First-principles data

Calculations on a B atom (in B2H5; bonded to 4 H and B) of reacted B2H6 (split into B2H5 (on O) and H (on Ga)) on bare β-Ga2O3(010) (coverage 0.73 per nm²) with r2SCAN ΔSCF on r2SCAN+rVV10 geometries (remark: its lab check passed, but had no case like this; the surface is metastable, as it has a lower form; other products may be lower) yield a binding energy Eb of the boron 1s level with respect to the vacuum level of the surface without adsorbates (calibrated to one measured line) of 195.44 eV.
Calculations on a B atom (bonded to 3 F, and to As of the surface) of intact adsorbed BF3 on clean GaAs(110) surface (adsorption density 0.74 nm⁻²) with r2SCAN ΔSCF on r2SCAN+rVV10 geometries (remark: its lab check passed, but had no case like this) yield a binding energy Eb of the boron 1s level with respect to the vacuum level of the surface without adsorbates (calibrated to one measured line) of 198.18 eV.